Calculated properties

Cd3Mg2Te5 [R3m], +2.4% biaxial strain in the (0001) plane, other dimensions held; PET-OMAD-S (machine-learned potential); energy relative to the unstrained cell 10.11 meV/atom; mean in-plane stress, positive in tension 1.899 GPa
Au12Zn3Cu [Im-3m], +1.2% biaxial strain in the (001) plane; DFT (PBEsol); energy relative to the unstrained cell 1.222 meV/atom; mean in-plane stress, positive in tension 0.750 GPa
cubic CuInSn [No. 216], uniaxial strain ε = +1% along [100]; PET-MAD-S 1.6 (machine-learned potential); energy relative to the unstrained cell 0.289 meV/atom; uniaxial stress, positive in tension 0.471 GPa
In4AlP2Sb3 [C2], +3.6% shear strain between [001] and [010]; DFT (PBEsol); energy relative to the unstrained cell 4.105 meV/atom; shear stress 1.254 GPa
Fe3GaN [Cmcm], +1% biaxial strain in the (001) plane; PET-OMat-S (machine-learned potential); energy relative to the unstrained cell 1.559 meV/atom; mean in-plane stress, positive in tension 2.230 GPa
Ti2PtAl3 [P63/mmc], +2% biaxial strain in the (0001) plane; MS-B86bl (remark: doubtful); energy relative to the unstrained cell 9.164 meV/atom; mean in-plane stress, positive in tension 4.665 GPa
MgZn2O3 [I-4m2], -1% biaxial strain in the (110) plane; DFT (LDA); energy relative to the unstrained cell 0.749 meV/atom; mean in-plane stress, positive in tension -1.056 GPa
ScF3 [Pm-3m], -1% uniaxial strain along [110]; DFT (PBEsol); energy relative to the unstrained cell 0.408 meV/atom; uniaxial stress, positive in tension -0.631 GPa
tetragonal Mn₃P [No. 82], uniaxial strain ε = -0.8% along [001]; SevenNet-l3i5 (machine-learned potential); energy relative to the unstrained cell 0.256 meV/atom; uniaxial stress, positive in tension -0.894 GPa
orthorhombic GeSe, (001) in-plane biaxial strain of -1.5%; r²SCAN+rVV10; energy relative to the unstrained cell 1.755 meV/atom; mean in-plane stress, positive in tension -0.826 GPa
monoclinic VRe [No. 11], sheared by +3% between the [010] and [100] axes; PET-OMat-S (machine-learned potential); energy relative to the unstrained cell 5.085 meV/atom; shear stress 3.815 GPa
antifluorite Mg₂Ge [No. 225], (111) in-plane biaxial strain of +1%; SevenNet-l3i5+D3(BJ) (machine-learned potential); energy relative to the unstrained cell 1.242 meV/atom; mean in-plane stress, positive in tension 0.924 GPa
monoclinic Ba₄SnGeBi₄ [No. 8], +2.4% (010) biaxial strain, out-of-plane dimension fixed; optPBE-vdW; energy relative to the unstrained cell 7.714 meV/atom; mean in-plane stress, positive in tension 1.333 GPa
tetragonal Sr₃Ga₂Cu₂O₅Se₂ [No. 139], uniaxial strain ε = +1% along [100]; SevenNet-l3i5 (machine-learned potential); energy relative to the unstrained cell 0.366 meV/atom; uniaxial stress, positive in tension 0.765 GPa
Pt2Ni3Al5 [C2/m], +3% biaxial strain in the (001) plane; PET-OMAD-S (machine-learned potential); energy relative to the unstrained cell 19.00 meV/atom; mean in-plane stress, positive in tension 7.369 GPa
orthorhombic PtPd₃Ni₂Si₃ [No. 38], (001) in-plane biaxial strain of -0.75%; PET-OMat-S (machine-learned potential); energy relative to the unstrained cell 0.924 meV/atom; mean in-plane stress, positive in tension -1.509 GPa